Calculated properties

r2SCAN run on Hg₂MgNa [Fm-3m, No. 225] finished: formation energy per atom = -0.23 eV per atom
r2SCAN run on GeLi₂N₂ [I-42d, No. 122] finished: V/N = 10.2 Å³ per atom
the learned potential PET-MAD, at its own relaxed structure and not DFT's run on Bi₃RhRuZr₃ [P3m1, No. 156] finished: V_0 (MLIP-relaxed structure) = 23.56 Å³ per atom, MLIP formation energy (MLIP-relaxed structures) = -0.543 eV per atom, MLIP energy above competing phases (MLIP-relaxed structures) = 87 meV per atom
HSE06 run on CaO₄U [R-3m, No. 166] finished: calculated minimum vertical gap between the valence and conduction bands = 4.13 eV
r2SCAN with independent particles and HSE06's gap, at long wavelengths run on chalcopyrite CdSnP2 [I-42d], gap: HSE06, wavelength: 589, thickness: 500 finished: static refractive index in the independent-particle approximation = 3.16, IPA birefringence Δn(0) in the static limit = 0.020; vs measured: refractive index = 3.1 (chalcopyrite, at 1600 nm)
r2SCAN run on HgRb₂Te₂ [Ibam, No. 72] finished: V/N = 42.4 Å³ per atom
r2SCAN run on loellingite As₂Fe finished: formation energy per atom = -0.13 eV per atom; vs measured: formation enthalpy = -44 kJ/mol (orthorhombic)
r2SCAN+rVV10 run on MgCd(OH)4 [P-3m1] (remark: or more) finished: largest principal effective mass of holes = 50 m_0
Boltzmann equation in PET-MAD, on a structure that the potential relaxed and DFT didn't run on AsGeLaO₆ [P312, No. 149], temperature: 300, grain: 20 finished: relative coherence contribution to the lattice thermal conductivity at room temperature (BTE, machine-learned potential) = 3 %, MLIP-BTE ratio of four-phonon to total scattering for heat-conducting modes at room temperature = 3 %, κ-weighted median phonon MFP (MLIP, BTE, 300 K) = 18.4 nm, mean phonon thermal conductivity κ_ph at room temperature and 20 nm grain size from the Boltzmann transport equation with a machine-learned interatomic potential = 4.52 W m⁻¹ K⁻¹
r2SCAN+rVV10 run on Be2Os(CN)6 [Immm] finished: formation energy per atom = -0.17 eV per atom
r2SCAN run on full-Heusler InNi₂Sc finished: calculated density = 7.65 g/cm^3, energy above the convex hull of competing phases = 0 meV per atom, energy of cohesion = 4.39 eV per atom, density of states at the Fermi level = 0.58 per eV per atom
r2SCAN+rVV10 run on BrHg₃InSe₄ [P1, No. 1] finished: largest principal effective mass of holes = 1.44 m_0, splitting between the top two valence bands at the VBM = 0.57 eV, minimum interband spacing to the next-higher band over near-edge electron states = 2.13 eV, minimum splitting between the top two valence bands near the VBM = 0.49 eV, energy of the lowest opposite-spin conduction state above the conduction band minimum = 0.00 eV, magnitude of the exchange splitting of the valence band edge = 0.00 eV
r2SCAN run on Cu₂Ga₅Tl [P4/nmm, No. 129] finished: formation energy per atom = -0.03 eV per atom
a calculation of effective masses (r2SCAN on HSE06's structure, without spin-orbit coupling) run on Li₂O₂Zn [P-4m2, No. 115] finished: hole effective mass in the lightest direction = 1.61 m_0, largest principal effective mass of holes = 1.77 m_0, splitting between the top two valence bands at the VBM = 0.00 eV, minimum interband spacing to the next-higher band over near-edge electron states = 2.45 eV, minimum splitting between the top two valence bands near the VBM = 0.00 eV
HSE06 run on B₂BaO₆Po [R-3, No. 148] finished: calculated electronic band gap = 4.72 eV
r2SCAN run on CaLa₄N₃Ni₂ [Amm2, No. 38] finished: magnetic moment per atom = 0.00 μ_B/atom